Calculated properties

NiFe2O4 (Imma) by r²SCAN+U → formation energy -1.6 eV per atom [lab value: NiFe2O4 (Fd-3m): formation enthalpy = -1081.1 kJ/mol]